Calculated properties

Task: estimate the DFT-r2SCAN result for lanthanum platinum silicide (LaPtSi2) [Cmcm, #63].
Answer: rms displacement at 298 K (La, a) 0.070 Å, rms displacement at 298 K (La, b) 0.071 Å, rms displacement at 298 K (La, c) 0.071 Å, rms displacement at 298 K (Pt, a) 0.069 Å, rms displacement at 298 K (Pt, b) 0.067 Å and rms displacement at 298 K (Pt, c) 0.066 Å

Task: estimate the DFT-r2SCAN result for CaMg3Si4O12 [C2, #5].
Answer: rms displacement at 298 K (Ca, a) 0.096 Å, rms displacement at 298 K (Ca, b) 0.073 Å, rms displacement at 298 K (Ca, c) 0.079 Å, rms displacement at 298 K (Mg, a) 0.081 Å, rms displacement at 298 K (Mg, b) 0.078 Å and rms displacement at 298 K (Mg, c) 0.072 Å